We ran BEEF-vdW on a Pd_{Pt} center in Al₃NiPt₂ (P-4m2, #115) (1-in-8 replacement) and found that its density of states N(E) averaged over approximately EF ± 0.4 eV is 0.502 states/eV per atom.